1. LiCa5Hg5Sn [Imm2, #44], using the LiCa5Zn5Sn cell parameters: GAM DOS within ~0.4 eV of EF 0.517 states/eV per atom